When VZn<sub>3</sub> (Pm-3m, cubic) is calculated with PET-OMat-S (machine-learned potential), the formation enthalpy is -0.05 eV per atom.

When Cs<sub>2</sub>Rb<sub>2</sub>Co<sub>2</sub>O<sub>5</sub> (C2/c, monoclinic) is calculated with PBE+U, the formation enthalpy is -1.51 eV per atom.

We ran LAK on MoReSe<sub>4</sub> (P-6m2, hexagonal) (remark: doubtful: it includes the strain energy of another functional's geometry) and found that its formation enthalpy is -0.33 eV per atom.

When TaVN<sub>2</sub> (P4/mmm, tetragonal) is calculated with MACE-MPA-0 (machine-learned potential) (remark: not the ground state), the formation enthalpy is -1.00 eV per atom.

We ran MS2 on D03 Fe<sub>3</sub>Ga (remark: doubtful: it includes the strain energy of another functional's geometry) and found that its formation enthalpy is -0.08 eV per atom.

We ran SCAN on SnBi<sub>2</sub>S<sub>2</sub>Te<sub>2</sub> (I-4m2, tetragonal) (remark: doubtful: it includes the strain energy of another functional's geometry) and found that its formation enthalpy is -0.08 eV per atom.

When AgF2H (R-3m) is calculated with DFT (PBE), the formation enthalpy is -1.31 eV per atom.

We ran DFT (PBE) on Y3AlO6 (R3) and found that its formation enthalpy is -3.33 eV per atom.

We ran RPBE on Co<sub>4</sub>Ge<sub>7</sub>Si (C2, monoclinic) (remark: doubtful: it includes the strain energy of another functional's geometry) and found that its formation enthalpy is -0.13 eV per atom.

When MoWN<sub>2</sub> (Imm2, orthorhombic) is calculated with DFT (PBE), the formation enthalpy is -0.22 eV per atom.

When Ti<sub>2</sub>TaNbN<sub>4</sub> (P2/m, monoclinic) is calculated with DFT (PBE), the formation enthalpy is -1.36 eV per atom.

When Fe2Co3Cu3 (P-4m2) is calculated with SevenNet-0 (machine-learned potential), the formation enthalpy is 0.11 eV per atom.

When Ta<sub>2</sub>Nb<sub>3</sub>N<sub>5</sub> (Immm, orthorhombic) is calculated with DFT (r2SCAN), the formation enthalpy is -1.13 eV per atom.

When HgMnSeTe (P3m1, trigonal) is calculated with DFT (PBEsol), the formation enthalpy is -0.09 eV per atom.

We ran PBE+D3(BJ) on CuInO2 (P4mm) and found that its formation enthalpy is -0.74 eV per atom.

When HfSi4C5 (I-4) is calculated with DFT (PBEsol), the formation enthalpy is -0.14 eV per atom.

When chalcopyrite LiInS<sub>2</sub> is calculated with DFT (PBEsol), the formation enthalpy is -1.04 eV per atom.

We ran MACE-MPA-0 (machine-learned potential) on CuPt-ordered InAlP<sub>2</sub> (R3m, rhombohedral) and found that its formation enthalpy is -0.40 eV per atom.

We ran PET-OMat-S (machine-learned potential) on Y<sub>2</sub>Au<sub>2</sub>MgSn (P3m1, trigonal) and found that its formation enthalpy is -0.70 eV per atom.

We ran MACE-MPA-0 (machine-learned potential) on Au2CdMnCl6 (R3) (remark: doubtful: it relaxed to a cell whose proportions differ from the given one's by over 8%) and found that its formation enthalpy is -0.77 eV per atom.

We ran DFT (PBE) on NaMnF<sub>3</sub> (Pm-3m, cubic) (remark: doubtful: it includes the strain energy of another functional's geometry) and found that its formation enthalpy is -2.70 eV per atom.

We ran MACE-MPA-0 (machine-learned potential) on BeZn<sub>3</sub>Te<sub>4</sub> (Cc, monoclinic) and found that its formation enthalpy is -0.45 eV per atom.

We ran r2SCAN+SOC on ZrTaSe<sub>2</sub>Te<sub>2</sub> (P2/m, monoclinic) (remark: doubtful: it includes the strain energy of another functional's geometry) and found that its formation enthalpy is -0.92 eV per atom.

We ran DFT (r2SCAN) on Ca2MgH4P2O10 (P-1) (remark: doubtful: it includes the strain energy of another functional's geometry) and found that its formation enthalpy is -2.48 eV per atom.

We ran DFT (PBEsol) on Zr<sub>2</sub>TiSiO<sub>8</sub> (I-4m2, tetragonal) and found that its formation enthalpy is -3.24 eV per atom.

We ran DFT (LDA) on Ga<sub>2</sub>InN<sub>3</sub> (P6<sub>3</sub>mc, hexagonal) (remark: doubtful: it includes the strain energy of another functional's geometry) and found that its formation enthalpy is -0.52 eV per atom.

We ran WC on SrPbTi2O6 (I-42m) (remark: doubtful: it includes the strain energy of another functional's geometry) and found that its formation enthalpy is -3.03 eV per atom.

We ran r2SCAN+D3(BJ) on HgSiF<sub>6</sub> (P4/mmm, tetragonal) and found that its formation enthalpy is -2.21 eV per atom.

We ran PBE+D3(BJ) on MgTe (Fm-3m, cubic) (started as P3121) and found that its formation enthalpy is -0.84 eV per atom. Experiment gives MgTe (phase not stated) a formation enthalpy of -50 kcal/mol (298 K).

When CuIn2 (C2/m) is calculated with PET-MAD-S 1.6 (machine-learned potential), the formation enthalpy is 0.08 eV per atom.

We ran DFT (PBEsol) on TiVGe2Si2 (C2) and found that its formation enthalpy is -0.47 eV per atom.

We ran PET-OMat-S (machine-learned potential) on Hg<sub>3</sub>Zn<sub>5</sub>Te<sub>8</sub> (P3m1, trigonal) and found that its formation enthalpy is -0.34 eV per atom.